## trigonal AuAg (No. 164), neutral Ar interstitial defect, periodic cell with 36 atoms
HISS results
remark: doubtful
DOS within ~0.4 eV of EF: 0.251 states/eV per atom

## tetragonal Ag2HgSnTe4 (No. 121), Cd substituting for Hg, 1 out of 4
HSE06 results
calculated largest gap near EF: 0.325 eV
calculated HOMO-LUMO gap: 0.325 eV

## Ti3SiO8 (Immm)
DD-RSH-CAM results
calculated Eg: 3.89 eV

## tetragonal Zr4Mn (No. 87)
MACE-MPA-0 (machine-learned potential) results
elastic constant C44: 17.38 GPa
νH: 0.384
longitudinal acoustic velocity (polycrystalline average): 4.283 km/s
vt (polycrystal): 1.860 km/s
Debye temperature ΘD from the average sound velocity: 228.7 K

## cubic ScAgZn2 (No. 225), neutral missing Sc atom, vs. pure elements, 32 atoms/cell
PET-OMAD-S (machine-learned potential) results
ΔEf: 1.28 eV

## trigonal Sc2Se (No. 164), neutral missing Se atom, 27-atom host supercell, Se-rich regime
r2SCAN+SOC results
remark: doubtful: it includes the strain energy of another functional's geometry
ΔEf: 4.34 eV

## tetragonal CdHg2SeTe2 (No. 119)
r2SCAN results
unit-cell edge length a: 4.560 Å
c-axis lattice parameter: 19.28 Å

## ilmenite NiTiO3 (No. 148), Zr substituting for Ni, 1 out of 8
r2SCAN results
remark: not the ground state
unit-cell edge length a: 5.052 Å
c-axis lattice parameter: 13.90 Å
average distance from the impurity site to the 6 nearest atoms: 2.101 Å
volumetric strain based on volume per atom: 2.353 %